Simulation summary

## monoclinic Cu4AlGa2BS8 (C2), -1.5% biaxial strain in the (001) plane, other dimensions held
HSE06 hybrid DFT results
calculated direct band gap: 2.926 eV

## cubic Cu2ZnO4 (Fd-3m)
r2SCAN meta-GGA results
atomic volume: 10 Å³/atom

## WRu4Al3 (I4/mmm)
PET-OMat-S (machine-learned potential) results
lowest ω_opt(Γ) (< 0 if imaginary): 129.8 cm-1

## Mg5BeSSe5 (R3)
HSE06 hybrid DFT results
formation energy from the elements: -1.3 eV per atom